First-principles data

Q: What does PBEsol give for VNbO5 (Cm) (at p = 8 GPa)?
A: The longest distance from O to its first shell of neighbours is 2.157 Å and the change in volume is -5.021 %.

Q: What does PBEsol give for a sheet of PbTl2GeTe2 (+2.4% uniaxial strain along a shortest lattice vector)?
A: The energy relative to the unstrained cell is 2.472 meV/atom and the uniaxial stress, positive in tension is 1.248 N/m.